First-principles data

| Compound | Symmetry | Case | Theory | Remark | Result |
|---|---|---|---|---|---|
| diffusion of the interstitial F along the coincidence interface of Si-terminated CoSi2(111) with β-Si3N4(0001) | - | 4:1 coincidence cell, rotation angle 0°, Si3N4 strained by -1.2% and -1.2% | PBEsol | the same calculation in r2SCAN missed its lab check; an idealized interface; depends on the coverage, as the cell is narrow | migration energy barrier in the [-101] direction 1.28 eV; migration energy barrier in the [1-21] direction 1.28 eV |
| niobium silicide NbSi2 | P6_222 | silver diffusing by the vacancy mechanism, substituting for Si, as a complex with a vacant Si site | RPBE on r²SCAN geometries | not checked against measurements; activation energies built on it missed their lab check | diffusion barrier along [001] 0.89 eV; upper bound on the migration barrier for three-dimensional diffusion 1.12 eV; energy of the highest solute–vacancy exchange transition state above the lowest-energy solute–vacancy pair 0.47 eV |